Simulation summary

At the PBE+D3(BJ) level, beta-tin (under biaxial strain of +2% in the (001) plane) shows a density of electronic states g(E) within roughly 0.2 eV on either side of the Fermi level of 0.493 states/eV per atom, an average electron speed at the Fermi level of 12.52 10⁵ m/s, an elastic strain energy of 7.692 meV/atom and an average in-plane stress (tensile positive) of 2.179 GPa.
According to PBE, B2 ScCu has a density of electronic states g(E) within roughly 0.2 eV on either side of the Fermi level of 0.658 states/eV per atom.
At the WC level, rock-salt YS in Fm-3m shows a density of electronic states g(E) within roughly 0.2 eV on either side of the Fermi level of 0.444 states/eV per atom, an average electron speed at the Fermi level of 8.933 10⁵ m/s, a Drude plasma energy ħω_p averaged over directions of 6.969 eV and a direction-averaged ρλ of 9.697 10⁻¹⁶ Ω m².
At the LDA level, full-Heusler LuNi2Sn shows a density of electronic states g(E) within roughly 0.2 eV on either side of the Fermi level of 0.619 states/eV per atom and an average electron speed at the Fermi level of 4.036 10⁵ m/s.
At the PBEsol+SOC level, B1 niobium carbide shows a density of electronic states g(E) within roughly 0.2 eV on either side of the Fermi level of 0.355 states/eV per atom and an average electron speed at the Fermi level of 8.198 10⁵ m/s.
At the rVV10 level, AuAg2In in P3m1, #156 shows a density of electronic states g(E) within roughly 0.2 eV on either side of the Fermi level of 0.251 states/eV per atom.
At the WC level, β-brass (CuZn) shows a density of electronic states g(E) within roughly 0.2 eV on either side of the Fermi level of 0.240 states/eV per atom and an average electron speed at the Fermi level of 13.71 10⁵ m/s.
At the r2SCAN level, B11 ZrAg ([110] axis strained by +3.6%, remaining dimensions unchanged) shows a density of electronic states g(E) within roughly 0.2 eV on either side of the Fermi level of 0.555 states/eV per atom, an average electron speed at the Fermi level of 4.682 10⁵ m/s, a Drude plasma energy ħω_p averaged over directions of 4.277 eV, a direction-averaged ρλ of 14.25 10⁻¹⁶ Ω m², an elastic strain energy of 14.52 meV/atom and a longitudinal stress in uniaxial tension (+) or compression (−) of 6.222 GPa.
According to optB88-vdW, IrO2 in P42/mnm (-0.75% biaxial strain in the (100) plane) has a density of electronic states g(E) within roughly 0.2 eV on either side of the Fermi level of 0.500 states/eV per atom, an elastic strain energy of 1.201 meV/atom and an average in-plane stress (tensile positive) of -2.377 GPa.
At the PBE level, Cu2Ge in P4/nmm, #129 shows a density of electronic states g(E) within roughly 0.2 eV on either side of the Fermi level of 0.370 states/eV per atom.
At the PBEsol level, Cu3Al in Pm-3n, #223 (in the Mo3Al lattice) (remark: doubtful) shows a density of electronic states g(E) within roughly 0.2 eV on either side of the Fermi level of 0.294 states/eV per atom.
According to RPBE, AuLi in P63/mmc, #194 has a density of electronic states g(E) within roughly 0.2 eV on either side of the Fermi level of 0.251 states/eV per atom.